* F₄LaRb (R3̄m), (0001)-plane biaxial strain: +0.8%: optB88-vdW (remark: doubtful) reciprocal of the direction-averaged inverse hole effective mass 5.138 m_e